formula	symmetry	system	theory	remark	density of states within about 0.2 eV of the Fermi level [states/eV per atom]
Bi4 Mg1 Rh2(101̄1) slab	R3̄m, No. 166	slab thickness = 11.6 Å	rev-vdW-DF2	doubtful	0.706